YAl3O6 (space group No. 146) by r²SCAN+D3(BJ) → lowest optical phonon at the zone centre (negative if imaginary) 165.9 cm⁻¹, mean electronic relative permittivity 3.481, long-wavelength refractive index (mean over directions) 1.866, birefringence (extraordinary less ordinary index) -0.040
Zr3Se2SH3Cl3 (space group No. 8) by r²SCAN+D3(BJ) → highest zone-centre vibration of the computed cell 1342 cm⁻¹, energy of mixing from ZrSHCl and ZrSeHCl in the R3m structure 0.231 meV/atom
MgBeSi2As4 (space group No. 82) by PET-OMAD-S (machine-learned potential) → bulk modulus 69 GPa
YPdHgGe2 (space group No. 119) by DFT (PBEsol) → lowest optical phonon at the zone centre (negative if imaginary) 49.08 cm⁻¹
GaCl2Br (space group No. 12), pressurized to 4.5 GPa by HSE06+D3 → calculated smallest direct gap 5.112 eV
Ag3Al5 (space group P4mm) by DFT (r2SCAN) → lattice constant a 2.872 Å, lattice constant c 15.79 Å, density 5.844 g/cm³, mean distance to the nearest neighbour 2.803 Å
Ti6InBi (space group No. 200) by PET-OMAD-S (machine-learned potential) (remark: without LO-TO splitting) → highest zone-center phonon 270 cm-1
mercuric cyanamide (HgCN2) (space group No. 166) by PBEsol0 (remark: without LO-TO splitting) → highest zone-center phonon 2033 cm-1